Simulation summary

r2SCAN+U+rVV10 run on PdMn2KBr8 in P-1, triclinic finished: net magnetization = 0.0 Bohr magnetons per atom
r2SCAN run on InPd6Fe in P4/mmm, tetragonal finished: interband part of Im ε(ω) at a photon energy of 0.5 eV = 52, interband part of Im ε(ω) at a photon energy of 0.75 eV = 61, interband part of Im ε(ω) at a photon energy of 1 eV = 44, interband part of Im ε(ω) at a photon energy of 1.25 eV = 38, interband part of Im ε(ω) at a photon energy of 1.5 eV = 36, interband part of Im ε(ω) at a photon energy of 2 eV = 25
r2SCAN run on Ti3AsN2 in P63/mmc, hexagonal finished: optical reflectivity R at 450 nm = 61 %, optical reflectivity R at 550 nm = 62 %, optical reflectivity R at 633 nm = 68 %, optical reflectivity R at 650 nm = 69 %
HSE06 run on Pt3PdSr2Sb4 in P-4m2, tetragonal finished: calculated SOC-corrected band gap = 0.00 eV
r2SCAN+U run on CrMoSiO6 in P42nm finished: mean net atomic charge of Cr from Bader analysis = 1.93 e, mean net atomic charge of Mo from Bader analysis = 2.68 e, mean net atomic charge of Si from Bader analysis = 3.33 e, mean net atomic charge of O from Bader analysis = -1.32 e
r2SCAN run on Cs2ScTe3O12 in R-3m finished: net magnetization = 0.1 Bohr magnetons per atom
r2SCAN+U run on Sr3LaMn2Ti2O12 in R-3m finished: electron DOS effective mass = 6.3 m_e, effective density of states in the conduction band at 300 K = 3.9e+20 cm^-3, spacing of the two lowest conduction bands in the spin channel of the CBM = 0.00 eV, m_h = 1.2 m_e, valence-band density-of-states effective mass = 4.3 m_e, N_v at 300 K = 2.2e+20 cm^-3
r2SCAN+U run on NpRbO3 in Pm-3m, cubic finished: largest sphere-integrated spin magnetisation = 1.88 μ_B